1. InSb (indium monoantimonide) (space group Pnnm, orthorhombic): HSE06 with spin-orbit coupling E_inv (HSE06, negative for inverted bands) -0.18 eV
2. Bi2Sb2Te3 (space group R-3m, rhombohedral): HSE06 with spin-orbit coupling E_inv (HSE06, negative for inverted bands) -1.18 eV